First-principles data

transition-state theory on optB88-vdW//r²SCAN+rVV10 predicts that the reaction OH* + EtSH → SEt* + H2O (EtSH = ethanethiol) on non-crystalline SiO₂ with 4.1 surface OH groups per square nanometer (surface cell area 1.45 nm², p = 10 Pa) (remark: r2SCAN+rVV10 missed its lab check on sticking probabilities; one patch of a glass that a learned potential made; the slab has a lower form) has a Arrhenius activation energy of the reaction from the adsorbed state (250 °C) of 1.80 eV, a log10 of the rate constant of the reaction from the adsorbed state in s⁻¹ (250 °C) of -5.9, a log10 of the reverse rate constant in s⁻¹ (250 °C) of 6.8 and a log10 of the reaction probability per collision (250 °C) of -13.8.
LAK on r²SCAN geometries predicts that an O atom (bonded to 1 In and 2 Ga; 2.47 Å from the defect) at an O vacancy holding two H (charge 0; as two H on metals; the missing O was bonded to 3 Ga; nearest metals Ga at 1.8 Å, Ga at 2.0 Å, Ga at 2.4 Å, Ga at 2.8 Å and Zn at 3.2 Å) in amorphous In-Ga-Zn oxide (In:Ga:Zn = 1:4:1) (remark: such values missed their lab check; a learned potential made the glass) has a quadrupole coupling C_Q of ¹⁷O of 5.89 MHz.
r²SCAN + T-matrix and Boltzmann transport gives the C_O defect in corundum-type Ga₂O₃ (q = +4, C relaxed off-site to a vacancy–interstitial-like geometry, no electron–phonon scattering, defect density 1e20 cm⁻³) (remark: this method missed its lab check on dopants that give free carriers; the defect's scattering is probably a little low) a mean phonon-defect scattering rate from the force-constant change alone (1.5 THz) of 31 ns⁻¹, a mean phonon-defect scattering rate from the force-constant change alone (2 THz) of 180 ns⁻¹, a mean phonon-defect scattering rate from the force-constant change alone (3 THz) of 380 ns⁻¹, a mean phonon-defect scattering rate from the force-constant change alone (4 THz) of 260 ns⁻¹, a mean phonon-defect scattering rate from the force-constant change alone (6 THz) of 250 ns⁻¹ and a mean phonon-defect scattering rate from the force-constant change alone (8 THz) of 270 ns⁻¹.
HSE06 hybrid DFT gives a V_Si-Ge_Si pair in diamond cubic Si (charge-state-specific ground-state geometry) (remark: the spin is unsure; a charge isn't stable at this strain) a change in formation energy at -2% biaxial strain in the (001) plane in the most favourable orientation (charge -1, Fermi level at the valence band top) of -813 meV.
ωB97M-V//PBE0-D3(BJ) in PySCF predicts that the gas-phase reaction YF → Y + F (remark: not checked against measurements) has a bond dissociation enthalpy at 298 K of 665.5 kJ/mol.
r²SCAN on r²SCAN+rVV10 geometries gives a Cl atom (bonded to 3 Rh of the surface; one of 4 alike) of reacted GeCl4 (split into Ge (on Rh) and 4 × Cl (on Rh)) on bare Rh(111) (coverage 1.01 per nm²) (remark: other products may be lower) a Bader charge of Cl (ground state) of -0.40 e, a Bader charge of Cl (with the core hole, counting its charge) of -0.01 e, an adsorbate's gain of Bader electrons with the core hole (which overstates the charge transfer) of 0.68 and a range of the initial-state Cl 2p3/2 shifts over the like atoms (highest less lowest) of 0.06 eV.
r²SCAN+rVV10 gives the reaction LaCl2* + F* → La vacancy + LaFCl2(g) at a top La atom (originally bonded to 9 F) on LaF₃(0001) (simulation cell with a 1.33 nm² cross-section parallel to the surface) (remark: not checked against measurements) a desorption energy of the etch product of 6.64 eV.
binary-encounter-Bethe (BEB) theory on Hartree-Fock orbitals with an ωB97M-V threshold gives gaseous HfBr(NMe2)2 (name: bromobis(dimethylamido)hafnium) (remark: not checked against measurements; Hartree-Fock's electronic state may differ from DFT's) a peak total electron-impact ionization cross section of 23.8 Å² and an electron energy at the peak of the ionization cross section of 71 eV.
r²SCAN on HSE06 geometries gives a V_Zn-Si_Zn pair in B4 ZnO (charge +2, spin 1, about Cs symmetry, nucleus: O with 4 Zn at 1.95 to 1.98 Å, 3.03 Å from the atom with the most spin, mean of 2 alike) a quadrupole coupling eQVzz/h of ¹⁷O of -0.72 MHz and a net spin on the atom (in its Voronoi cell) of 0.043 electrons.
r²SCAN with semicore states gives amorphous InGaZnO4 (defect-free) (remark: such values missed their lab check, which had only other elements; a learned potential made the glass) a mean size of the quadrupole coupling C_Q of ¹¹⁵In (mean over 8 quenched samples) of 218 MHz, a mean size of the quadrupole coupling C_Q of ¹¹⁵In (lowest of 8 quenched samples) of 201 MHz, a mean size of the quadrupole coupling C_Q of ¹¹⁵In (highest of 8 quenched samples) of 246 MHz and a scatter (1σ) of the mean size of the quadrupole coupling C_Q of ¹¹⁵In (over 8 quenched samples) of 16 MHz.
r²SCAN+rVV10 gives hydrogen ad-atom on a single freestanding sheet of 2H-phase MoSe₂ (remark: the same atoms are lower as another defect; such values missed their lab check) a transition level above valence band (+1/0) of 0.70 eV, a transition level below conduction band (+1/0) of 0.87 eV, a transition level relative to the vacuum level (+1/0) of -4.88 eV, a transition level above valence band (0/-1) of 1.53 eV, a transition level below conduction band (0/-1) of 0.04 eV and a transition level relative to the vacuum level (0/-1) of -4.05 eV.
PBEsol + Boltzmann transport with a constant mean free path predicts that B2 HfRu (geometry optimized at the r²SCAN level) (remark: the same calculation in r2SCAN missed its lab check) has an ordinary weak-field Hall coefficient at 295 K (negative if electron-like) of 2.25 ×10⁻¹⁰ m³/C.
ωB97M-V//ωB97X-D3(BJ) gives the gas-phase dissociative ionization e⁻ + AlMe(iPr) → Al(iPr)⁺ + CH3 + 2 e⁻ (remark: not checked against measurements) a thermochemical threshold energy at 0 K of 8.94 eV.
LAK on r²SCAN geometries predicts that an O atom (bonded to 1 In, 1 Ga and 1 Zn; 2.78 Å from the defect) at an O vacancy holding two H (charge 0; as two H on metals; the missing O was bonded to 2 Ga and 1 Zn; nearest metals Ga at 1.9 Å, Ga at 2.0 Å, Zn at 2.2 Å, Ga at 3.1 Å and Ga at 3.2 Å) in amorphous indium gallium zinc oxide with an atomic ratio of In:Ga:Zn = 1:3:2 (remark: such values missed their lab check; a learned potential made the glass) has a quadrupole coupling C_Q of ¹⁷O of 4.25 MHz.
r²SCAN+rVV10 gives NH₃ on amorphous Al₂O₃ (7.2 F per nm²) (molecularly adsorbed at 0.90 per nm²) (remark: one small patch, and a learned potential made the glass; the surface is metastable, as it has a lower form; a bond of the surface opens) a net Bader charge on the adsorbate of 0.05 e and a vacuum level shift on adsorption of -0.76 eV.
HSE06 on r²SCAN+rVV10 geometries predicts that Er-substituted GaN in the layered hexagonal phase, kept flat, with Er at 4.17% cation-site occupancy (unstressed, disorder represented by a single Ga₄₆Er₂N₄₈ quasirandom cell) (remark: this method missed its lab check; 4f levels left out) has a theoretical band gap (counting any defect levels) of 2.65 eV.
RPBE//rev-vdW-DF2 gives an adlayer of CH on the Si-terminated (111) surface of CoSi₂ (1.12 nm² of surface per periodic cell) (remark: not checked against measurements; the surface itself rearranges) a mean formation energy per adsorbate (8.1 per nm², against CH4(g) and H2(g)) of 1.93 eV, a mean formation energy per adsorbate (9.9 per nm², against CH4(g) and H2(g)) of 1.96 eV and a mean formation energy per adsorbate (10.8 per nm², against CH4(g) and H2(g)) of 1.99 eV.
r2SCAN meta-GGA gives an O atom (neighbours Ga at 1.86 Å (which has 3 O), Zn at 1.94 Å (4 O), Zn at 1.95 Å (4 O); 3.47 Å from the defect) at an O vacancy holding one H (charge 0; as H on metal; the missing O was bonded to 1 Ga and 2 Zn; nearest metals Zn at 1.4 Å, Zn at 2.0 Å, Ga at 2.6 Å, Ga at 3.2 Å and Zn at 3.5 Å) in amorphous Ga-Zn-O with Ga:Zn = 1:2 (remark: a learned potential made the glass; this form is never the stable one in HSE06) a net s spin on the atom (in its PAW sphere) of 0.006 electrons and a net p spin on the atom (in its PAW sphere) of 0.079 electrons.
one-shot HSE06 on r²SCAN+rVV10 orbitals and geometries gives a free-standing (110) film of 10 cation layers cut from rock salt (Fm-3m) MgO (at +2% biaxial strain, bare) (remark: not checked against measurements) a surface energy (mean of both faces, relative to the equally strained crystal) of 2.35 J/m2, an energy relative to the bulk rock salt (Fm-3m) phase without strain of 391 meV per cation and an energy of the equally strained crystal that it was cut from relative to the bulk rock salt (Fm-3m) phase without strain of 12.6 meV per cation.
r2SCAN meta-GGA predicts that Geᵢ diffusion in 3C-SiC (F4̄3m) (path: the lowest for long-range travel, charge +4) (remark: not checked against measurements) has a migration barrier of 4.01 eV, a migration volume (positive if pressure raises the barrier) of 3.6 Å³, a slope of the migration barrier with tensile biaxial strain in the (001) plane (minimum over orientations) of -215 meV/%, a slope of the migration barrier with tensile biaxial strain in the (001) plane (maximum over orientations) of 5 meV/%, a slope of the migration barrier with tensile strain under uniaxial stress along [110] (minimum over orientations) of -144 meV/% and a slope of the migration barrier with tensile strain under uniaxial stress along [110] (maximum over orientations) of 9 meV/%.
r²SCAN on HSE06 geometries predicts that Li on In's site in bixbyite In2O3 (Ia-3) (charge -1, spin 1/2, on the In site with 6 O at a mean 2.19 Å, about C1 symmetry, nucleus: In with 6 O at 2.09 to 2.28 Å, 2.28 Å from the atom with the most spin) (remark: this charge is never the stable one) has a quadrupole coupling eQVzz/h of ¹¹⁵In of 166 MHz and a net spin on the atom (in its Voronoi cell) of -0.005 electrons.
a mean-field microkinetic model on rev-vdW-DF2 (worse than guessing on published processes) gives thermal ALD of Mo on Mo(321) from Mo(CO)6, then N2H4 (doses: 10 Pa for 2 s then 100 Pa for 10 s, with 5 s purges) (remark: this model missed its lab check; every site acts as a step edge in the model; the model has no sink for the precursor's carbon, so any that stays limits growth; saturation is unsure, as dense layers rebuild the surface; unlimited, CVD-like growth from an endless supply of gas, with solid C favoured) a net Mo growth per cycle (300 °C) of 640 atoms/nm² and a net Mo growth per cycle (400 °C) of 5900 atoms/nm².
PW6B95-D3(BJ)//ωB97X-D3(BJ) predicts that the product complex of the gas-phase ligand exchange Ir(acac)(CO)2 + SiH3N(CH3)2 → Ir(N(CH3)2)(CO)2 + SiH3OC(CH3)(CHC(CH3)(O)) (singlet; acac: acetylacetonate) (remark: not checked against measurements) has an enthalpy at 298 K relative to the separated reactants of 69.9 kJ/mol.
r2SCAN meta-GGA gives an O atom (bonded to 1 In and 2 Ga; 2.79 Å from the defect) at an O vacancy (charge 0; the missing O was bonded to 1 In, 1 Ga and 2 Zn; nearest metals Ga at 1.7 Å, Zn at 1.7 Å, In at 1.8 Å, Zn at 2.3 Å and In at 3.4 Å) in amorphous indium gallium zinc oxide with an atomic ratio of In:Ga:Zn = 1:1:2 (remark: such values missed their lab check; a learned potential made the glass; the sign means little, as η is near 1) a quadrupole coupling C_Q of ¹⁷O of -4.82 MHz and a field-gradient asymmetry η of 0.96.
r²SCAN+rVV10 predicts that AlMe2Cl adsorbed on bare Nb(110) (coverage 0.81 per nm², intact) (remark: at best metastable, as a reacted form is lower in r2SCAN+rVV10) has a net Bader charge on the adsorbate of -0.69 e and a work function change on adsorption of -0.22 eV.
PBEsol + Boltzmann transport with a constant mean free path gives CsCl-type ZrOs (geometry optimized at the r²SCAN level) (remark: the same calculation in r2SCAN missed its lab check) an ordinary weak-field Hall coefficient at 295 K (negative if electron-like) of 3.00 ×10⁻¹⁰ m³/C.
r2SCAN meta-GGA predicts that the Cᵢ defect in W (Im3̄m) (C at its preferred site, with 6 W in its coordination shell) has a shortest C-W distance of 1.93 Å and a distance of C from the nearest ideal W site of 1.59 Å.
ωB97M-V//r²SCAN+rVV10 predicts that AlMe2Cl adsorbed on hydroxylated hexagonal La2O3(0001), with 10.0 OH per nm² (coverage 0.83 per nm², intact) (remark: not checked against measurements; one of several forms of this termination; the surface is metastable, as it has a lower form) has an adsorption energy (against half a free [AlMe2Cl]2 molecule) of -2.11 eV.
r²SCAN+rVV10//rev-vdW-DF2 gives the reaction TiCp2* + H* → Ti(Cp)* + CpH* on Al-terminated Al3Ti(110) (remark: the same calculation in rev-vdW-DF2 missed its lab check; a bond is so stretched that an adsorbate may be little more than its pieces; a lower path, on which other bonds change too, may exist; the barrier may be far too high, as the path may not begin at the reactant's lowest pose; the path may not begin at the reactant's pose; DFT didn't follow the whole path) an activation barrier from the separately adsorbed reactants of 0.72 eV.
optB88-vdW//PBE0-D3(BJ) predicts that the gas-phase reaction cyclo[CH(SiH3)CHCHCHCH] → cyclo[C(SiH2)CHCHCHCH] + H2 (remark: not checked against measurements) has a reaction enthalpy at 298 K of 159.4 kJ/mol.
r²SCAN ΔSCF on r²SCAN+rVV10 geometries gives a Ni atom (bonded to 2 O and 2 N) of gaseous bis(1-dimethylamino-2-propoxo)nickel (Ni(dmap)2) (molecule in isolation) (remark: its lab check passed, but lacked some of these elements; functionals disagree widely; less sure for a transition metal in a compound) a core-level Ni 2p3/2 binding-energy shift (relative to Ni bonded to 4 C in gaseous Ni(CO)4) of -2.78 eV, an initial-state part of the Ni 2p3/2 shift (relative to Ni bonded to 4 C in gaseous Ni(CO)4) of -3.62 eV and a final-state (screening) part of the Ni 2p3/2 shift (relative to Ni bonded to 4 C in gaseous Ni(CO)4) of 0.84 eV.
HSE06//r²SCAN+rVV10 gives bare rutile TiO2(110) (remark: this level lies at the slab's back; a thin slab's edges, which may be those of its other face) a valence band maximum relative to the vacuum level of -8.26 eV.